{"formula": "(100)-oriented K2CdSbH surface", "sg": "P2_1/m, No. 11", "case": "14.1 Å slab", "xc": "DFT-r2SCAN", "VBM depth below vacuum [eV]": 2.04}
{"formula": "AcAt3", "sg": "P6_3/m, No. 176", "xc": "DFT-PBEsol", "formation enthalpy [eV/atom]": -1.55}